Simulation summary

Sr3ZrFeRuO9 (P3m1) | r²SCAN | density 5.915 g/cm³
Al8P4As3Sb (P3m1) | r²SCAN | density 3.182 g/cm³ | mean distance to the nearest neighbour 2.412 Å | lattice constant a 3.973 Å | lattice constant c 26.19 Å | mean distance from the Al site to its 4 nearest neighbours 2.443 Å
Ti3TaSiC2 (Cmcm) | r²SCAN | density 6.957 g/cm³ | mean distance to the nearest neighbour 2.181 Å | lattice constant a 3.207 Å | lattice constant b 10.26 Å | lattice constant c 10.93 Å | mean distance from the Ta site to its 2 nearest neighbours 2.154 Å
strontium magnesium antimonide (Sr3Mg2Sb4) (C2/m) | r²SCAN | density 4.571 g/cm³ | mean distance to the nearest neighbour 3.036 Å | lattice constant a 17.36 Å | lattice constant b 4.725 Å | lattice constant c 7.649 Å | β of the conventional cell 112.4 °